Simulation summary

Formula	System	Theory	Remark	Adsorption energy before reaction (negative if bound) [eV]	Reaction energy (from the separated reactants to the separated products) [eV]	Reaction energy (from the separated reactants to the separated products, at the best site found) [eV]	Reaction energy (from the separated reactants to the adsorbed products, before desorption) [eV]	Desorption energy of the gaseous product [eV]
α-cristobalite SiO2(101) with a single-silanol surface concentration of 4.9 × 10¹⁴ cm⁻²	reaction Sn-O-H* + AlMe3 → Sn-O-AlMe2* + CH4 (next cycle's ligand exchange; following O-H* + SnCl4 → O-SnCl3* + HCl and then O-SnCl3* + H2O → O-SnCl2(OH)* + HCl and then O-SnCl2(OH)* + H2O → O-SnCl(OH)2* + HCl and then O-SnCl(OH)2* + H2O → O-Sn(OH)3* + HCl; the grafted Sn is bonded to one O and one OH of the surface), 1.63 nm² supercell	RPBE//r²SCAN+rVV10	not checked against measurements; the starting surface has a lower form	-0.25	-1.88	-1.98	-1.68	-0.20